DFT results

Pt2Si (I4/mmm, no. 139), (101)-oriented surface, outer planes as cut: Pt/Pt/Si/Pt at depths of 0.0/1.7/2.5/3.3 Å, axes: 4.0 × 4.0 × 6.0 Å by r2SCAN+rVV10//rev-vdW-DF2 (remark: not checked against measurements) => surface energy (at mid-range chemical potentials) 3.02 J/m2